First-principles data

| formula | system | method | remark | result |
|---|---|---|---|---|
| β-Si3N4 | substitutional vanadium on the silicon site, charge +1, atom: N with 2 Si at 1.77 Å and 1 V at 1.80 Å, 1.8 Å from the defect | r²SCAN ΔSCF | such values missed their lab check | initial-state N 1s binding-energy shift with respect to the corresponding site in the pristine crystal 1.40 eV |
| O-precovered Ru(0001) (0.25 ML, hcp sites, 2×2) | N atom (in C6H18N3Ti; bonded to 2 C and Ti; one of 2 alike) of the adsorbed product of the step Ti(NMe2)4 → Ti(NMe2)3* + NMe2*, coverage 0.99 per nm² | r²SCAN ΔSCF on r²SCAN+rVV10 geometries | not checked against measurements; the product may have lower forms | initial-state part of the N 1s shift (relative to N bonded to 2 C and Ti in gaseous Ti(NMe2)4, after adding the adsorbate-free surface's work function) 1.76 eV |
| TiN(111), with a full layer of O in the places of the next N, and H on one O in three | N atom (bonded to 2 H, and to Ti of the surface) of intact adsorbed NH2, coverage 1.08 per nm² | r²SCAN ΔSCF on r²SCAN+rVV10 geometries | not checked against measurements; an idealized termination; at best metastable, as a reacted form is lower; a bond of the surface opens | N 1s binding-energy shift excluding final-state relaxation, with the pre-adsorption surface work function added (reference: N bonded to 3 H in gas-phase NH3) 0.55 eV |